bare TiN(100) slab, reaction Hf(NMe2)4 → C8H23HfN4* + H* (by C-H scission, on the surface's metal atoms; Hf(NMe2)4 = tetrakis(dimethylamido)hafnium) at a full inhibitor layer of bis(dimethylamino)dimethylsilane (bound by SiMe2(NMe2)2 → SiC4H12N* + C2H6N*; 1.1 per nm²), less one molecule per cell,, 10 Pa gas pressure, 1.78 nm² cell
functional: transition-state theory on r²SCAN+rVV10
remark: not checked against measurements; no path to this product was searched; with estimated vibrations
log10 of the reverse rate constant in s⁻¹ (250 °C): -3.8

bare W(110) slab, reaction [C5H7O2]* + WCl5 → Cl* + [C5H7O2]WCl4* at a full inhibitor layer of acetylacetone (enol) (bound by Hacac → C5H7O2* + ½ H2; 2.7 per nm²), 10 Pa gas pressure, 1.48 nm² cell
functional: transition-state theory on rev-vdW-DF2//r²SCAN+rVV10
remark: not checked against measurements; from a constrained structure, not a true saddle; the top may be a constrained point on the way into the layer; with estimated vibrations
log10 of the reverse rate constant in s⁻¹ (400 °C): 6.9